Simulation summary

crystal & symmetry & case & functional & remark & result \\
\hline
B2 MgSc & - & ε_[110] = -2%, uniaxial & r²SCAN+rVV10 & - & electronic density of states near the Fermi level (within about 0.2 eV) 1.076 states/eV per atom; average Fermi velocity 3.473 10⁵ m/s; strain energy per atom 2.112 meV/atom; uniaxial tensile stress (negative in compression) -1.430 GPa \\
MoFeB2 & I41md & - & DFT (PBEsol) & - & electronic density of states near the Fermi level (within about 0.2 eV) 0.450 states/eV per atom; degree of spin polarisation around EF -30.04 %; max. atomic spin moment ms 1.751 μB \\
YLuPBi & R3m & - & DFT (PBE) & - & electronic density of states near the Fermi level (within about 0.2 eV) 0.269 states/eV per atom; average Fermi velocity 5.802 10⁵ m/s \\
Li2Fe2PAs & P4mm & ε_[001] = -2.25%, uniaxial & TPSS & - & electronic density of states near the Fermi level (within about 0.2 eV) 0.550 states/eV per atom \\
Ni4MgPb & P-6m2 & at 10 GPa & DFT (PBEsol) & - & electronic density of states near the Fermi level (within about 0.2 eV) 0.630 states/eV per atom \\
platinum monogermanide (PtGe) & P6_3mc & - & WC & - & electronic density of states near the Fermi level (within about 0.2 eV) 0.420 states/eV per atom; average Fermi velocity 3.925 10⁵ m/s \\
ZrPb & Pnma & - & DFT (PBEsol) & - & electronic density of states near the Fermi level (within about 0.2 eV) 0.336 states/eV per atom \\
ZrNbO4 & P-4m2 & - & LAK & - & electronic density of states near the Fermi level (within about 0.2 eV) 0.659 states/eV per atom \\
WTiSi2 & P-6m2 & - & WC & - & electronic density of states near the Fermi level (within about 0.2 eV) 0.435 states/eV per atom; average Fermi velocity 4.422 10⁵ m/s \\
MnCoSb4 & P2/m & +2% uniaxial strain along [100] & DFT (PBEsol) & - & electronic density of states near the Fermi level (within about 0.2 eV) 0.510 states/eV per atom; degree of spin polarisation around EF -33.61 %; max. atomic spin moment ms 2.028 μB; strain energy per atom 2.947 meV/atom; uniaxial tensile stress (negative in compression) 2.405 GPa \\
Ru3Ir & Pmm2 & - & DFT (LDA) & - & electronic density of states near the Fermi level (within about 0.2 eV) 0.856 states/eV per atom \\
PbSe & Pm-3m & - & DFT (LDA) & - & electronic density of states near the Fermi level (within about 0.2 eV) 0.443 states/eV per atom; average Fermi velocity 5.710 10⁵ m/s; total energy with respect to the Cmcm structure 164.5 meV/atom \\
SnGe & Pmm2 & - & DFT (PBE) & doubtful & electronic density of states near the Fermi level (within about 0.2 eV) 0.097 states/eV per atom \\
SnPb2SiGe4 & Amm2 & (010) plane strained biaxially by +1.5% & DFT (PBE) & doubtful: the average over energy may be far from the value at the Fermi level itself, and can even change the other way & electronic density of states near the Fermi level (within about 0.2 eV) 0.143 states/eV per atom \\
Ta3Hf2N5 & Amm2 & - & DFT (PBEsol) & - & electronic density of states near the Fermi level (within about 0.2 eV) 0.457 states/eV per atom \\
α-MoB2 & P6/mmm & on the lattice of TaB2 & LAK & - & electronic density of states near the Fermi level (within about 0.2 eV) 0.516 states/eV per atom; average Fermi velocity 6.304 10⁵ m/s \\